* tetragonal Zn₂SnSe₄ (space group I4̄): MACE-MPA-0 (machine-learned potential) (remark: without LO-TO splitting) highest phonon wavenumber at q = 0 (without LO–TO splitting) 212 cm-1
* rhombohedral NaGdSe₂ (space group R3̄m), -2.4% equibiaxial strain in (0001): BLYP+U maximum site-projected spin moment 6.866 Bohr magnetons
* TiMoS3Te (space group P3m1): r²SCAN+rVV10 heat of formation -1.04 eV per atom
* tetragonal CaCuO₂ (space group P4/mmm), +0.8% equibiaxial strain in (110): r2SCAN meta-GGA strain along the (110) plane normal -0.316 %
* trigonal MgBeZn₂O₄ (space group P3m1): HISS+SOC calculated minimum direct energy gap 4.558 eV
* trigonal Sc₂HfIr₂ (space group P3̄m1), ε = +2.25% along [112̄0], all other strain components zero: HSE06 hybrid DFT DOS within ~0.2 eV of EF 0.521 states/eV per atom, strain energy per atom 6.771 meV atom⁻¹, σ_uniaxial (tensile > 0) 4.763 GPa
* orthorhombic TaNb₃N₄ (space group Cmm2): SevenNet-l3i5 (machine-learned potential) (remark: without LO-TO splitting) highest phonon wavenumber at q = 0 (without LO–TO splitting) 581 cm-1
* tetragonal Ba₂PdH₄ (space group I4/mmm): HSE06 hybrid DFT Debye temperature derived from elastic moduli 191.1 K